{"formula": "As₂MgZr", "sg": "P3̄m1", "case": "(011̄3) facet", "xc": "r2SCAN", "vacuum work function [eV]": 4.00}
{"formula": "GaMo₂N", "sg": "Cmcm", "case": "(010) facet", "xc": "r2SCAN", "vacuum work function [eV]": 4.46}
{"formula": "YMg5", "sg": "P21/m", "case": "(013) surface", "xc": "r2SCAN", "vacuum work function [eV]": 3.64}
{"formula": "SiW₃Zr₂", "sg": "P6₃/mmc", "case": "(112̄0) facet", "xc": "r2SCAN", "vacuum work function [eV]": 3.71}
{"formula": "AlNb₂₆S₄₈Ti₂", "sg": "P3̄1m", "case": "(0001) facet", "xc": "r2SCAN", "vacuum work function [eV]": 4.41}
{"formula": "CsCu₂Sb", "sg": "P4/nmm", "case": "(001) facet", "xc": "r2SCAN+rVV10", "vacuum work function [eV]": 1.27}
{"formula": "V₂W", "sg": "P3̄m1", "case": "(011̄1) facet", "xc": "r2SCAN", "vacuum work function [eV]": 4.87}
{"formula": "O₃RbW", "sg": "Pm3̄m", "case": "(310) facet", "xc": "PBEsol", "vacuum work function [eV]": 3.20}